Calculated properties

HISS gives an O vacancy with 2 of its neighboring O swapped for 2 N, near the a-SiO2/a-InGaZnO4 interface (3.3 Å into the amorphous InGaZnO4 from interface 1) (remark: one site in one model; includes a wider rearrangement of the stack; a lower structure may be missing; an unsure charge correction; not checked against measurements) a ΔE_pass vs. gas-phase N2 and O2 molecules, negative if exothermic, EF at the mid-gap of a-InGaZnO4 of 4.23 eV.